DFT results

[r2SCAN meta-GGA] TaTi₂C₂N (No. 164), neutral vacancy on the Ta sublattice (V_{Ta}), calculated in a cell of 24 atoms: density of states within about 0.4 eV of the Fermi energy = 0.192 states/eV per atom